At the HSE level, Ba2GaSbO6 [Fm-3m] shows a calculated direct band gap of 2.26 eV. At the HSE level, rhombohedral PbSnF6 (lead tin fluoride) [R-3] shows a calculated direct band gap of 7.07 eV and a calculated band gap with SOC of 6.34 eV.